oxygen interstitial (O_i) in amorphous InGaZnO$_{4}$, site hosting a peroxide (O₂²⁻) unit at defect charge 0, one O lying 1.95 and 2.16 Å from two Ga atoms, the other 1.99 Å from Zn and 2.03 Å from Ga by HSE06 (remark: a learned potential made the glass; not checked against measurements, and a related check on crystals missed; a single hole may be bound too weakly; one site in one model; includes a lasting rearrangement of the glass) → effective U of the defect -1.46 eV
V_Si near the interface of SiO$_{2}$ on the polar faces of 4H-SiC, site bound to 4 C in 4H-SiC, 6.4 Å from interface 2, where its (000$\bar{1}$) carbon face meets SiO$_{2}$ by TASK (remark: one site in one model; the defect moves or rebonds away from this site; a broken-symmetry spin state; the same calculation in HSE06 missed its lab check) → effective correlation energy U_eff at charge state +1 0.89 eV, effective correlation energy U_eff at charge state 0 -1.08 eV, effective correlation energy U_eff at charge state -1 1.13 eV